| Crystal | Space group | System | Functional | Remark | Ionization potential (IP) [eV] |
|---|---|---|---|---|---|
| RbMgCrF6(11-20) surface | P312 | 5.2 Å film | PBEsol+U | - | 7.1 |
| rhenium ditelluride | - | neutral tellurium-site vacancy (V_{Te}) (site 2 of 4) in a sheet, 36-atom cell | PBEsol | doubtful | 4.5 |
| rubidium hexafluorobismuthate(11-20) surface | R-3 | 3.9 Å film | r2SCAN | - | 10.1 |
| SrCa2Te3(010) surface | Immm | 12.8 Å film | HSE03 | - | 5.0 |
| Ca2SF2(10-11) surface | P-3m1 | 9.0 Å film | SG4 | - | 2.2 |
| SrCuInSe3 | P21/m | (010) surface, 10.1 Å film | HSE06 | - | 5.7 |
| FrPbSb(110) surface | C2/m | 8.6 Å film | HSE06 | - | 3.7 |
| BaSr2CaSb2O(100) surface | I4mm | 4.9 Å film | LDA | - | 2.2 |
| Ba2NiB2O6(010) surface | C2/m | 7.9 Å film | PBEsol | - | 4.5 |
| RhAsS | P213 | (001) surface, 8.6 Å film | r2SCAN | - | 5.1 |
| Ga3AlAs4 | P3m1 | (11-20) surface, 10.0 Å film | PBE0@PBE | - | 5.9 |
| Li2TeI6 | R-3 | 2D form, 1 layer | r2SCAN+rVV10+SOC | - | 6.5 |